Computed values

Compound  Space group  Case  Functional  Result
NbPt7  Fm-3m  -  TM  density of states within about 0.2 eV of the Fermi level 0.976 states/eV per atom
Cs2PbTe2  Ibam  -  DFT-PBEsol  formation energy -0.78 eV per atom
Fe2PtNi5  Cmmm  +0.5% biaxial strain in the (001) plane  CHGNet 0.3.0 (machine-learned potential)  volume 11.6 Å³ per atom
In3Al2As2Sb3  Cm  -1% biaxial strain in the (001) plane  DFT-HSE06  calculated band gap 0.83 eV
L1₂-ordered Pt3Ag  -  -  BLYP  mean Fermi velocity 3.837 10⁵ m/s
Nb7Co6 μ phase  -  pressure: 16 GPa  DFT-r2SCAN  change in volume -6.081 %
Pb3Hg4Se2Te5  R3m  -  SevenNet-0 (machine-learned potential)  formation energy -0.28 eV per atom
AgC4P3  Ima2  -  rev-vdW-DF2  formation energy 0.91 eV per atom